DFT results

missing oxygen atom in amorphous In-Ga-Zn oxide with In, Ga and Zn in the atomic ratio 3:1:2 (168-atom cell, configuration 3) was studied in HSE06 (relaxed in HSE06) + transition-state theory with r²SCAN prefactors (remark: a learned potential made the glass; not checked against measurements; corrected for the glass's own relaxation), where its log₁₀(D / cm² s⁻¹) at 300 °C for EF = E_CBM, including trapping at q = 0 equals -13.9.
Within HSE06 + transition-state theory with r²SCAN prefactors, hydrogen interstitial defect in amorphous In-Ga-Sn oxide of metal composition In:Ga:Sn = 4:1:1 (155-atom cell, configuration 5) (remark: a learned potential made the glass; the activation energy is too high, to judge by measurements on In-Ga-Zn oxides) is found to have a log10 of the defect diffusivity in cm²/s, charge +1, 100 °C of -20.2, a log10 of the defect diffusivity in cm²/s, charge +1, 200 °C of -16.2, a log10 of the defect diffusivity in cm²/s, charge +1, 300 °C of -13.6 and a log10 of the defect diffusivity in cm²/s, charge +1, 400 °C of -11.7.
Within HSE06 (relaxed in HSE06) + transition-state theory with r²SCAN prefactors, vacant O site in amorphous In2O3 (180-atom cell, configuration 2) (remark: a learned potential made the glass; not checked against measurements; corrected for the glass's own relaxation) is found to have a log10 of the defect diffusivity in cm²/s, charge +2, 100 °C of -18.2, a log10 of the defect diffusivity in cm²/s, charge +2, 200 °C of -14.5, a log10 of the defect diffusivity in cm²/s, charge +2, 300 °C of -12.1 and a log10 of the defect diffusivity in cm²/s, charge +2, 400 °C of -10.4.
Within HISS + transition-state theory with r²SCAN prefactors, interstitial H in amorphous In-Ga-Zn oxide (In:Ga:Zn = 5:1:6) (mean over samples) (remark: a learned potential made the glass; the activation energy is too high, to judge by measurements) is found to have a log10 of the defect diffusivity in cm²/s, charge +1, 100 °C of -16.4 and a log10 of the defect diffusivity in cm²/s, charge +1, 200 °C of -13.1.
H_i in a-In-W-O (In:W = 14:1) (156-atom cell, configuration 5) was studied in r²SCAN + transition-state theory (remark: a learned potential made the glass; the activation energy is too high, to judge by measurements on In-Ga-Zn oxides), where its log10 of the defect diffusivity in cm²/s, charge +1, 100 °C equals -19.9, its log10 of the defect diffusivity in cm²/s, charge +1, 200 °C equals -15.8, its log10 of the defect diffusivity in cm²/s, charge +1, 300 °C equals -13.2 and its log10 of the defect diffusivity in cm²/s, charge +1, 400 °C equals -11.4.
Within HISS + transition-state theory with r²SCAN prefactors, H interstitial defect in a low-density amorphous InGaZnO4 network (5.24 g cm⁻³) (168-atom cell, configuration 5) (remark: a learned potential made the glass; the activation energy is too high, to judge by measurements) is found to have a log10 of the defect diffusivity in cm²/s, charge +1, 100 °C of -17.3, a log10 of the defect diffusivity in cm²/s, charge +1, 200 °C of -13.8, a log10 of the defect diffusivity in cm²/s, charge +1, 300 °C of -11.6 and a log10 of the defect diffusivity in cm²/s, charge +1, 400 °C of -10.1.
interstitial H in amorphous In-W oxide (In:W = 5:1) (mean over samples) was studied in r²SCAN + transition-state theory (remark: a learned potential made the glass; the activation energy is too high, to judge by measurements on In-Ga-Zn oxides), where its log10 of the defect diffusivity in cm²/s, charge +1, 100 °C equals -18.5, its log10 of the defect diffusivity in cm²/s, charge +1, 200 °C equals -14.9, its log10 of the defect diffusivity in cm²/s, charge +1, 300 °C equals -12.5 and its log10 of the defect diffusivity in cm²/s, charge +1, 400 °C equals -10.9.
Within DD-PBE0 + transition-state theory with r²SCAN prefactors, interstitial H in amorphous In-Mg oxide (In:Mg = 5:1) (mean over samples) (remark: a learned potential made the glass; the activation energy is too high, to judge by measurements on In-Ga-Zn oxides) is found to have a log10 of the defect diffusivity in cm²/s, charge +1, 100 °C of -18.2, a log10 of the defect diffusivity in cm²/s, charge +1, 200 °C of -14.7, a log10 of the defect diffusivity in cm²/s, charge +1, 300 °C of -12.5 and a log10 of the defect diffusivity in cm²/s, charge +1, 400 °C of -10.9.